DFT results

Calculations on Hf0.5Zr0.5O2 (polar orthorhombic, No. 29) doped with Ge and Ce on 3.12% and 3.12% of the cation sites respectively (0 GPa, one Hf15Zr15GeCeO64 quasirandom supercell, lowest of the unconstrained ferroelectric switching paths found, 32 formula units) with DFT (LDA) (remark: not checked against measurements) yield an energy barrier to polarisation reversal, ΔEb of 27.9 meV per formula unit.